| Compound | Symmetry | System | lab value | Method | Resistivity ρ at 300 K [μΩ-cm] |
|---|---|---|---|---|---|
| InNiPdSc | F-43m | - | - | PBEsol | 17.6 |
| AuMg5 | P4/mmm | on the lattice of Mg5Ni | - | PBEsol | 5.1 |
| CoHf4Si | I422 | - | - | PBEsol | 108.7 |
| α-Ti | P63/mmc | -1.6% uniaxial strain along [1-100] | unstrained Ti (P63/mmc): resistivity 42 μΩ cm (bulk) | PBEsol | 49.0 |
| ZrHf3 | P-6m2 | - | - | r2SCAN | 34.6 |
| Ga2Zr3Hf | Fmm2 | - | - | r2SCAN | 39.4 |
| ZnRh3Sr2 | R-3m | - | - | PBEsol | 55.1 |
| CdPd | Pmma | on the lattice of PdAg | - | PBEsol | 2.8 |
| Ta3MoSi2C2 | P3m1 | - | - | PBEsol | 27.2 |
| ZrHfB4 | Pmma | 2 + 2 superlattice | - | PBEsol | 4.8 |
| Pt5ZnSe | P4/mmm | - | - | PBEsol | 37.7 |
| Cu2Mg3 | P-3m1 | on the lattice of Mg3Zn2 | - | PBEsol | 8.8 |
| GaPtBa | P6_3/mmc | on the lattice of SrPtGa | - | PBEsol | 27.5 |
| Lu2BaAs2 | I4/mmm | - | - | r2SCAN | 91.3 |
| LuTiSn | P4/nmm | - | - | PBEsol | 48.5 |
| Mo2V | Cmcm | - | - | PBEsol | 5.1 |